When the reaction Al(CH3COO)3* + 3 H* (on O) → Al vacancy holding 3 H + Al(CH3COO)3(g) at a top Al atom (originally bonded to 3 O) on bare a-Al2O3 (lateral cell area of 1.11 nm²) is calculated with RPBE//r²SCAN+rVV10 (remark: not checked against measurements; one patch of a glass that a learned potential made), the E_des of the etch product is 1.88 eV.

We ran ωB97M-V//r²SCAN+rVV10 on the reaction Hf(NH2)* + 3 F* → Hf vacancy + HfF3(NH2)(g) at a top Hf atom (originally bonded to already come out onto the surface, 6.3 Å from its site, and has 6 F) on fluorinated monoclinic HfO2(-111), with 18.3 F per nm² (in a rebuilt form of the surface, 1.31 nm² cell) (remark: not checked against measurements; the surface has many rebuilt forms, and lower ones may exist; the surface is metastable, as it has a lower form) and found that its E_des of the etch product is 3.25 eV.